compound	space group	theory	result
AcVAsO₆	P312	r2SCAN+U	⟨q_Bader⟩(Ac) 2.44 e; ⟨q_Bader⟩(V) 2.22 e; ⟨q_Bader⟩(As) 2.87 e; ⟨q_Bader⟩(O) -1.25 e
C4H6N4O8	P-1	r2SCAN+rVV10	effective hole mass at 21 degrees from the direction perpendicular to the a–c plane 8.1 m0; effective mass of holes in the [101] direction 14 m0; hole effective mass at 24° from the normal to the bc plane 34 m0
K₂Sc₂Bi₂Se	I4/mmm	r2SCAN+rVV10	interband part of Im ε(ω) at a photon energy of 0.5 eV 3.3; interband part of Im ε(ω) at a photon energy of 0.75 eV 2.2; interband part of Im ε(ω) at a photon energy of 1 eV 5.7; interband part of Im ε(ω) at a photon energy of 1.25 eV 9.9; interband part of Im ε(ω) at a photon energy of 1.5 eV 8.4; interband part of Im ε(ω) at a photon energy of 2 eV 9.9
Co2RhSi2	P4/mbm	r2SCAN meta-GGA	interband part of Im ε(ω) at a photon energy of 3 eV 10; interband part of Im ε(ω) at a photon energy of 5 eV 8.9
C₁₂H₁₆K₂MgN₁₂O₁₆	C2/m	r2SCAN+rVV10	nitrogen 2p occupation number per atom 4.0; centroid of the occupied N 2p PDOS (E_VBM = 0) -4.84 eV; hydrogen 1s occupation number per atom 0.4; centroid of the occupied H 1s PDOS (E_VBM = 0) -7.10 eV
LiScW₂O₈	C2/c	r2SCAN meta-GGA	minimum tungsten–oxygen bond distance d_min 1.78 Å; minimum lithium–oxygen bond distance d_min 2.04 Å; minimum scandium–oxygen bond distance d_min 2.07 Å
Cu₃SeCl₂	Cc	r2SCAN meta-GGA	minimum copper–selenium bond distance d_min 2.29 Å; minimum copper–chlorine bond distance d_min 2.34 Å
CdO	P3m1	r2SCAN meta-GGA	minimum cadmium–oxygen bond distance d_min 2.19 Å
PaSe2S	P21/m	r2SCAN+rVV10	DOS at the Fermi level 0.56 per eV per atom
Ca₄IrCu	C2/c	r2SCAN meta-GGA	real permittivity ε′ at 633 nm -6.0; imaginary part of the dielectric constant at a wavelength of 633 nm 10
C₆H₈ClCuN₂	C2/c	r2SCAN+rVV10	elastic modulus c46 2.0 GPa
Cu2MgO4	R3m	r2SCAN meta-GGA	copper 3d density of states at the Fermi energy per eV per copper atom 0.29; oxygen 2p density of states at the Fermi energy per eV per oxygen atom 0.24